Hf2SnN3 (R-3m) was studied in r2SCAN+rVV10, where its average volume per atom equals 14.3 Å^3/atom.
Ti2Ru3As2 (R3m) (temperature: 300) was studied in Boltzmann equation in PET-MAD (on a structure that the potential relaxed and DFT didn't), where its isotropic average of the lattice thermal conductivity κl at 300 K from MLP-based BTE calculations equals 9.60 W/m-K, its maximum directional lattice thermal conductivity κ_lat at T = 300 K (BTE with MLIP force constants) equals 10.40 W/m-K, its LTC in the most thermally resistive direction at 300 K from the phonon Boltzmann equation with MLIP force constants equals 8.00 W/m-K, its ratio of κL along the most conductive direction to that along the least conductive at 300 K (Boltzmann transport, ML interatomic potential) equals 1.30, its mean phonon thermal conductivity κph at 300 K for isotopically pure material (Boltzmann transport, machine-learned force field) equals 10.10 W/m-K and its mean relative phonon linewidth at 300 K (BTE, machine-learning potential) equals 0.6 %.
Within DFT-PBEsol, ThBiPo (P4/nmm) is found to have an electrical resistivity of a square nanowire 8 nm wide at 300 K of 34.4 μΩ·cm.
ScNiSi2 (Cmcm) was studied in DFT (r2SCAN), where its ΔEf equals -0.77 eV per atom.
cotunnite-type SrCl2 (gap: HSE06, wavelength: 589, thickness: 500) was studied in r2SCAN+rVV10 with independent particles and HSE06's gap, at long wavelengths, where its long-wavelength refractive index (IPA) equals 1.77 and its long-wavelength birefringence in the independent-particle approximation equals 0.006. In the lab, SrCl2 (Fm-3m) shows a refractive index of 1.65 (at 589 nm).
Within r2SCAN+rVV10, CaPbTi2O6 (Amm2) is found to have a density of 5.88 g/cm^3, an energy relative to the most stable decomposition products of 19 meV per atom and a cohesive energy of 6.26 eV per atom.
ordered CuI0.5Br0.5 (I-42d) was studied in r2SCAN+rVV10, where its dn_avg/dP equals 10.08 10⁻³ per GPa, its maximum stress-optic coefficient equals 59.2 per TPa, its highest AO figure of merit for longitudinal acoustic waves equals 17.65 10⁻¹⁵ s³/kg and its largest Brillouin scattering figure of merit n⁷p²/ρv equals 513.7 10⁻⁹ m² s/kg.
Within r2SCAN+rVV10, KAlPo2 (I4/mcm) is found to have a lowest Γ-point optical vibrational wavenumber of 46 cm-1 and a highest Γ-point phonon frequency including LO–TO splitting of 310 cm-1.
PtSiO4 (Cmcm) was studied in DFT-PBE, where its density equals 7.07 g/cm^3, its energy relative to the most stable decomposition products equals 250 meV per atom, its cohesive energy equals 5.15 eV per atom and its density of states at the Fermi level equals 0.06 per eV per atom.
Within r2SCAN+rVV10, L12 LaPd3 is found to have a ΔEf of -0.82 eV per atom.
Within r2SCAN+rVV10, NaLi2Sb (Fm-3m) is found to have an average volume per atom of 19.5 Å^3/atom.
Within full matrix elements in PBEsol, on HSE06's bands, 2H-LiNbS2 (P63/mmc) (carriers: electrons) is found to have an electron mobility μe (full matrix elements) of 140 cm²/(V s).